Sc4SiGeO10 (I-4m2), strained +3% in shear between [110] and [001] by rigid-ion Morse (force field) => strain energy 3.456 meV per atom, shear stress 2.886 GPa
Na4Y2ScInS8 (C2/m) by HSE06 hybrid DFT => strong optical absorption onset E_onset at 10 μm⁻¹ 3.519 eV, R at 589 nm 17.64 %, 589 nm refractive index 2.448, optical extinction coefficient at a wavelength of 589 nm 0.001, 193 nm refractive index 2.587, optical extinction coefficient at a wavelength of 193 nm 1.198
Mn2FeInN (P4/mmm) by DFT (PBEsol) => calculated E_gap 0.0 eV
AlBiO3 (C2/m), (001) in-plane biaxial strain of -2% by DFT (PBEsol) => atomic volume 12 Å^3/atom
Ru2Co11NiZn2 (I4/mmm) by DFT (PBEsol) => magnetization M 0.8 μB/atom
CoNiCl6 (P-31m), uniaxially strained by +1% along [0001] by DFT-LDA => spin polarization near EF 89.72 %, maximum site-projected spin moment 0.715 μ_B
CuCd2ScTe4 (I-42m) by DFT-LDA => ΔEf -0.5 eV per atom
C8H8BrNO2 (P2_1), at 4 GPa by rVV10 (remark: doubtful: the cell isn't fully relaxed) => calculated minimum direct band gap 2.367 eV
HfTi3Sn2 (P3m1) by optB88-vdW => density of states within about 0.4 eV of the Fermi energy 0.904 states/eV per atom
Ag5Mn2Sb (I4mm) by r2SCAN meta-GGA => density of states within about 0.2 eV of the Fermi energy 0.388 states/eV per atom, maximum site-projected spin moment 4.399 μ_B
CaPdSi2Ge (I4mm) by SevenNet-0 (machine-learned potential) => ΔEf -0.5 eV per atom
Ga5AlP5As (P3m1) by r2SCAN meta-GGA => ΔEf -0.5 eV per atom
VNi2Te6 (C2/m), at 3 GPa by r²SCAN+D3(BJ) => magnetization M 0.2 μB/atom
Mo3ReSe4Te4 (Pm) by r²SCAN+rVV10 => atomic volume 23 Å^3/atom
hafnium indium carbide MAX phase, uniaxially strained by -2% along [1-100] by MACE-MPA-0 (machine-learned potential) => strain energy 5.101 meV per atom, uniaxial tensile stress (negative in compression) -4.676 GPa
CaNiN (P4/mmm) by r2SCAN meta-GGA => elastic stiffness c13 34.57 GPa, elastic stiffness c33 518.0 GPa, elastic stiffness c44 30.18 GPa, ν (Hill average) 0.271, longitudinal wave velocity of the polycrystalline aggregate 6.690 km/s, isotropic aggregate VS 3.750 km/s